DFT results

Q: What does r2SCAN give for Ag2SiS3 (space group P21/c)?
A: The F_vib(50 K) is 38 meV atom⁻¹, the F_vib(100 K) is 32 meV atom⁻¹, the F_vib(200 K) is 9 meV atom⁻¹, the F_vib(298 K) is -23 meV atom⁻¹, the F_vib(600 K) is -162 meV atom⁻¹ and the F_vib(1000 K) is -405 meV atom⁻¹.

Task: estimate the r2SCAN result for the Y-Zn compound Y3Zn11 (space group Immm).
Answer: F_vib(50 K) 25 meV atom⁻¹, F_vib(100 K) 20 meV atom⁻¹, F_vib(200 K) -2 meV atom⁻¹, F_vib(298 K) -36 meV atom⁻¹, F_vib(600 K) -184 meV atom⁻¹ and F_vib(1000 K) -439 meV atom⁻¹

Q: What does r2SCAN give for PbAs2O6 (space group P-31m)?
A: The F_vib(50 K) is 75 meV atom⁻¹, the F_vib(100 K) is 73 meV atom⁻¹, the F_vib(200 K) is 64 meV atom⁻¹, the F_vib(298 K) is 48 meV atom⁻¹, the F_vib(600 K) is -34 meV atom⁻¹ and the F_vib(1000 K) is -198 meV atom⁻¹.

Q: What does r²SCAN+U give for GaAlVF6 (gallium aluminum vanadium fluoride) (space group P312)?
A: The F_vib(50 K) is 54 meV atom⁻¹, the F_vib(100 K) is 51 meV atom⁻¹, the F_vib(200 K) is 37 meV atom⁻¹, the F_vib(298 K) is 15 meV atom⁻¹, the F_vib(600 K) is -90 meV atom⁻¹ and the F_vib(1000 K) is -287 meV atom⁻¹.

Q: What does r²SCAN+U give for Cr3(PO4)2 (chromium(II) phosphate) (space group P21/c)?
A: The F_vib(50 K) is 87 meV atom⁻¹, the F_vib(100 K) is 86 meV atom⁻¹, the F_vib(200 K) is 79 meV atom⁻¹, the F_vib(298 K) is 65 meV atom⁻¹, the F_vib(600 K) is -10 meV atom⁻¹ and the F_vib(1000 K) is -160 meV atom⁻¹.

Task: estimate the r2SCAN result for beta-Li2TiO3 (space group C2/c).
Answer: F_vib(50 K) 72 meV atom⁻¹, F_vib(100 K) 71 meV atom⁻¹, F_vib(200 K) 65 meV atom⁻¹, F_vib(298 K) 53 meV atom⁻¹, F_vib(600 K) -21 meV atom⁻¹ and F_vib(1000 K) -173 meV atom⁻¹

Q: What does r2SCAN give for HfRh3B (hafnium rhodium boride) (space group Pm-3m)?
A: The F_vib(50 K) is 43 meV atom⁻¹, the F_vib(100 K) is 39 meV atom⁻¹, the F_vib(200 K) is 20 meV atom⁻¹, the F_vib(298 K) is -8 meV atom⁻¹, the F_vib(600 K) is -134 meV atom⁻¹ and the F_vib(1000 K) is -359 meV atom⁻¹.

Q: What does r2SCAN give for Ba2Hf3O8 (barium hafnium oxide) (space group C2/m)?
A: The F_vib(50 K) is 57 meV atom⁻¹, the F_vib(100 K) is 55 meV atom⁻¹, the F_vib(200 K) is 43 meV atom⁻¹, the F_vib(298 K) is 22 meV atom⁻¹, the F_vib(600 K) is -78 meV atom⁻¹ and the F_vib(1000 K) is -267 meV atom⁻¹.